| formula | space group | system | method | remark | energy of the lowest plasmon for the best-conducting or the mean polarisation [eV] |
|---|---|---|---|---|---|
| Mg6Ta2SiC | P3m1 | - | r2SCAN, for the best-conducting or the mean polarisation | - | 15.44 |
| ScNi2Al | Fm-3m | wavelength: 800, thickness: 10 | PBE, for the best-conducting or the mean polarisation | - | 14.65 |
| CaZn$_{2}$Al$_{2}$ | No. 139 | wavelength: 633, thickness: 10 | PBEsol, for the best-conducting or the mean polarisation | above a zero of ε1 at 1.33 eV that is too damped to count | 12.66 |
| BaCu$_{2}$Zn$_{3}$ | No. 191 | - | r2SCAN, for the best-conducting or the mean polarisation | - | 10.36 |
| KBi | P4/mmm | - | r2SCAN, for the best-conducting or the mean polarisation | above a zero of ε1 at 0.88 eV that is too damped to count | 3.70 |